First-principles data

α-cristobalite SiO2(101) at a hydroxyl coverage of 4.9 nm⁻² (one OH per silanol Si), reaction Sn-O-H* + GaMe3 → Sn-O-GaMe2* + CH4 (next cycle's ligand exchange; following O-H* + SnCl4 → O-SnCl3* + HCl and then O-SnCl3* + H2O → O-SnCl2(OH)* + HCl and then O-SnCl2(OH)* + H2O → O-SnCl(OH)2* + HCl and then O-SnCl(OH)2* + H2O → O-Sn(OH)3* + HCl; the grafted Sn is bonded to one O and one OH of the surface), 1.63 nm² supercell by transition-state theory on r2SCAN+rVV10 (remark: this method missed its lab check on barriers; the starting surface has a lower form) => common logarithm of the rate coefficient in s⁻¹ for reaction from the adsorbed state at T = 400 °C 7.2
β-Si3N4(0001) bearing 6.0 NH2 groups and 6.0 NH groups per nm², reaction N-SiH2(NEt2)* + NH2 → N-SiH2(NH2)* + NEt2 (ligand's substitution by a radical; following N-H* + SiH2(NEt2)2 → N-SiH2(NEt2)* + HNEt2; the grafted Si is bonded to one NH of the surface), 1.50 nm² surface cell by transition-state theory on HSE06-D3(BJ)//r2SCAN+rVV10 with a CCSD(T) cluster correction (remark: not checked against measurements) => decadic logarithm of the kinetic constant in 1/s from the starting configuration of the reaction path at 300 °C 7.7, decadic logarithm of the kinetic constant in 1/s from the starting configuration of the reaction path at 400 °C 8.2
Ge(111) surface with each topmost Ge atom bonded to one H atom, etch step (*Ge)SiBr3 → *GeBr + SiBr2(g) (SiBr2 leaving), 1.25 nm² surface cell by transition-state theory on HSE06-D3(BJ)//r2SCAN+rVV10 with a ωB97M-V cluster correction (remark: r2SCAN+rVV10 missed its lab check on barriers; the products lie above the transition state; the saddle may be that of another motion; this method's largest rise lies between other states) => log10 of the first-order rate constant (s⁻¹) for crossing the reaction barrier at 25 °C -13.9, log10 of the first-order rate constant (s⁻¹) for crossing the reaction barrier at 250 °C -2.1, log10 of the first-order rate constant (s⁻¹) for crossing the reaction barrier at 600 °C 4.1
otherwise Cl-covered Si(001)-2×1, reaction Si2Cl6(g) → Si2Cl5* + Cl* (dissociative adsorption) at the two atoms of one dimer (bare Si and bare Si), 2.36 nm² cell by transition-state theory on HSE06-D3(BJ)//r2SCAN+rVV10 (remark: r2SCAN+rVV10 missed its lab check on barriers) => common logarithm of the rate coefficient in s⁻¹ for reaction from the adsorbed state at T = 800 °C 9.8, common logarithm of the rate coefficient in s⁻¹ for reaction from the adsorbed state at T = 1000 °C 10.2